First-principles data

We ran PBEsol (partly with r2SCAN force constants) + T-matrix and Boltzmann transport on Cu at an interstitial site in gallium arsenide (GaAs) (charge +1, no free-carrier scattering, 1e20 defects/cm³, 300 K, relaxation-time approximation) (remark: the same calculation in r2SCAN missed its lab check on dopants that give free carriers; the defect's scattering is probably a little low; rough, as an atom is too loosely held to be harmonic; rough, as it relaxed to another structure than r2SCAN's; that move may be an artifact of one k-point) and found that its phonon frequency (below which 50% of the heat is carried) is 1.7 THz and its phonon mean free path (below which 50% of the heat is carried) is 82 nm.
When the reaction Ru(EtCp)(dmpd) → C14H19Ru* + H* (by C-H scission; Ru(EtCp)(dmpd) = (2,4-dimethylpentadienyl)(ethylcyclopentadienyl)ruthenium) at a full inhibitor layer of acetylacetone (enol) (bound by Hacac → C5H7O2* + ½ H2; 2.5 per nm²), less one molecule per cell, on bare Ru(0001) surface (1.57 nm² cell, gas at 10 Pa) is calculated with transition-state theory on r2SCAN+rVV10 (remark: not checked against measurements; assumes that the H is carried off; with estimated vibrations), the log10 of the net rate per site in s⁻¹, ignoring competing reactions (150 °C) is 4.2, the log10 of the net rate per site in s⁻¹, ignoring competing reactions (250 °C) is 4.1 and the log10 of the net rate per site in s⁻¹, ignoring competing reactions (350 °C) is 3.8.
When monoclinic (P21/c) ZrO2 with Y on 12.5% of the cation sites and compensating vacancies on 3.12% of the O sites, with the dopants clustered on neighbouring sites (stress-free, Zr28Y4O62 cell) is calculated with PBEsol, the mean static permittivity (at fixed strain) is 19.7, the mean optical permittivity is 5.09, the lowest principal static permittivity (at fixed strain) is 17.0, the middle principal static permittivity (at fixed strain) is 20.1 and the highest principal static permittivity (at fixed strain) is 22.1.
When interstitial C in the subsurface of Al-terminated RuAl(100) (1.4 C atoms/nm², most stable site up to 2.15 Å deep) is calculated with r2SCAN+rVV10 on rescaled rev-vdW-DF2 geometries (remark: the same calculation in rev-vdW-DF2 missed its lab check on pure metals), the absorption energy (C taken from gaseous CH4 minus 2 H2, negative if exothermic) is 3.37 eV and the energy relative to C on the surface is 0.68 eV.
We ran r2SCAN+rVV10 on the reaction MeSH → SMe* + H* (by S-H scission; MeSH = methanethiol) on a-HfO₂ with an OH site density of 6.7 sites/nm² (1.19 nm² cell) (remark: one patch of a glass that a learned potential made; other bonds change too) and found that its H-O distance at the transition state (a bond that the reaction forms) is 1.31 Å, its S-Hf distance at the transition state (a bond that the reaction forms) is 2.81 Å, its S-H distance at the transition state (a bond that the reaction breaks) is 1.58 Å and its lower bound on the transition state's imaginary frequency is 607 cm-1.
We ran rev-vdW-DF2 on the reaction Pt(cod)* → Pt* + cod* on Si-terminated PtSi(011) (axes b < a < c) (cod: 1,5-cyclooctadiene) (remark: this method puts whole depositions too far uphill) and found that its reaction energy (each species adsorbed separately) is 0.53 eV.
We ran scalar-relativistic CCSD(T) on an isolated pair of neutral Ar and Se atoms (lowest electronic state found, classical scattering by the repulsive part of the potential, by centre-of-mass energy) (remark: not checked against measurements) and found that its momentum-transfer cross section (at 100 eV) is 3.93 Å², its momentum-transfer cross section (at 300 eV) is 2.31 Å² and its momentum-transfer cross section (at 1000 eV) is 1.11 Å².
We ran LDA on wurtzite AlN with B on 8.33% of the cation sites and Gd on 8.33% of the cation sites (stress-free, one quasi-random Al40B4Gd4N48 cell) (remark: the same calculation in r2SCAN+rVV10 missed its lab check) and found that its optical permittivity perpendicular to c is 5.01 and its optical permittivity along c is 5.12.